| compound | case | theory | remark | result |
|---|---|---|---|---|
| amorphous multicomponent oxide with In, Ga and Zn cations in a mole ratio of 3:1:1 | O atom (neighbours In at 2.11 Å (which has 6 O), In at 2.13 Å (6 O), In at 2.19 Å (6 O), In at 2.37 Å (6 O)), pristine, quenched model 3 | DFT (r2SCAN) | not checked against measurements; a learned potential made the glass | initial-state O 1s binding-energy shift (relative to its element's mean in the defect-free film) -0.12 eV |
| amorphous In-Ga oxide (In:Ga = 1:5) | O atom (bonded to 1 In and 2 Ga; 3.15 Å from the defect) at interstitial H (charge +1; as a hydroxyl; nearest metals In at 2.4 Å, Ga at 2.5 Å, In at 2.6 Å, Ga at 3.0 Å and Ga at 3.4 Å) | DFT (r2SCAN) | not checked against measurements; a learned potential made the glass; without the cell's charged background, about 0.2 eV higher per unit of positive charge; with the core hole its sign may differ | initial-state O 1s binding-energy shift (relative to its element's mean in the defect-free film) 0.21 eV; initial-state O 1s binding-energy shift (relative to the same atom without the defect) 0.20 eV |